Computed values

| Compound | Symmetry | System | Functional | Remark | Result |
|---|---|---|---|---|---|
| PdAuSn$_{8}$ | C222, orthorhombic | -0.75% biaxial strain in the (001) plane | rev-vdW-DF2 | - | DOS within ~0.2 eV of E$_{F}$ 0.404 states/eV per atom |
| Pb$_{5}$S$_{2}$Se$_{3}$ | R$\bar{3}$m, rhombohedral | - | LDA | doubtful: the gap is so narrow that the bands may be inverted | CBM effective mass 0.10 m_0 |
| CoV$_{2}$Se$_{4}$ | C2/m, monoclinic | +2% uniaxial strain along [100] | PET-OMAD-S (machine-learned potential) | - | cell volume per atom 16 Å³ per atom |
| V$_{3}$Sn | P6$_{3}$/mmc, hexagonal | on the lattice of Ti3Sn | GGA-PBEsol | - | mean nearest-neighbor separation 2.608 Å; average distance from the V site to its 12 nearest neighbors 2.885 Å |
| L11 NiCu | R$\bar{3}$m, rhombohedral | - | LDA | - | ΔH$_{f}$ 0.0 eV atom⁻¹ |
| SnSb | Pm-3m | on the lattice of BiSb | r²SCAN | - | mean nearest-neighbor separation 3.362 Å; average distance from the Sn site to its 8 nearest neighbors 3.362 Å |
| Al3SbAs2 | P3m1 | - | HSE03 | - | computed lowest direct band-gap energy E$_{dir}$ 1.195 eV |
| 2H-tantalum(IV) sulfide | P6$_{3}$/mmc, hexagonal | - | PBE+D3(BJ) | - | lowest optical-branch frequency at the BZ center (negative for an imaginary mode) 18.60 cm⁻¹ |